Computed values

Within DFT-HSE06, Rh₂PtCuAl₄ (space group C222, orthorhombic) is found to have a bulk modulus of 184 GPa.